Simulation summary

Ti₂Ga in P6₃/mmc, No. 194, -1% uniaxial strain along [11-20] by PBEsol -> density of states within about 0.2 eV of the Fermi level 1.143 states/eV per atom, energy relative to the unstrained cell 0.643 meV/atom, uniaxial stress, positive in tension -1.647 GPa
CaSn2Sb2 in I4/mmm, at 4 GPa by PBEsol -> density of states within about 0.2 eV of the Fermi level 0.461 states/eV per atom
AgCrTiS4 in P2/m, on the lattice of AgCrHfS4 by PBE (remark: doubtful) -> density of states within about 0.2 eV of the Fermi level 0.065 states/eV per atom, spin polarisation near the Fermi level 28.14 %
PtNiAl₂ in P2₁, No. 4, +0.8% biaxial strain in the (010) plane by PBEsol (remark: doubtful) -> density of states within about 0.2 eV of the Fermi level 0.224 states/eV per atom